Simulation summary

Task: estimate the LAK on r²SCAN geometries result for a Ga atom (bonded to 4 O; 3.99 Å from the defect) at an O vacancy holding two H (charge +2; as one H on metal and a hydroxyl; the missing O was bonded to 1 Ga and 2 Zn; nearest metals Ga at 1.8 Å, Zn at 2.5 Å, Zn at 2.8 Å, In at 3.1 Å and Ga at 3.7 Å) in amorphous InGaZnO4 of low density (4.75 g/cm³) (remark: such values missed their lab check; a learned potential made the glass).
Answer: quadrupole coupling C_Q of ⁷¹Ga 12.5 MHz